DFT results

AlScIrPt intermetallic (space group F-43m, no. 216), on the lattice of MgScIrPt
functional: DFT-LDA
computed band gap: 0.00 eV

CuSi2 (copper silicide) (space group Fm-3m, no. 225)
functional: SCAN
formation energy: 0.26 eV per atom